Calculations on the intermediate along the hydrolytic pathway breaking the Ga-P bond of Ga(OH)2(H2O)-PH2 (cluster model for GaP) by water in aqueous medium (6 further explicit waters, in pure water, hydrolysis; at this point: with the bond whole and no new group other than water on the metal) with B3LYP-D4/C-PCM yield an internuclear distance of the scissile Ga–P bond to the leaving group of 2.731 angstrom.